Crystal  Case  Functional  Remark  ¹⁷O QCC (C_Q) [MHz]
amorphous indium gallium zinc oxide with an atomic ratio of In:Ga:Zn = 2:2:1  O atom (bonded to 2 Ga and 2 Zn; to 2 Ga and 1 Zn without the defect; 3.54 Å from the defect) at interstitial H (charge -1; as a hydroxyl; nearest metals In at 2.5 Å, Zn at 2.5 Å, In at 2.9 Å, Zn at 3.0 Å and In at 3.2 Å)  HSE06 on r2SCAN geometries  such values missed their lab check; a learned potential made the glass; metals trap two of the electrons, and in HSE06 such forms are almost never as stable as charge +1; includes a lasting rearrangement of the glass; the sign means little, as η is near 1  1.85